Calculations on cubic ordered Si$_{0.5}$Sn$_{0.5}$ (space group Fm$\bar{3}$m) with RPBE yield a density of states at the Fermi level of 0.547 states/eV per atom and a mean Fermi velocity of 12.58 10⁵ m/s.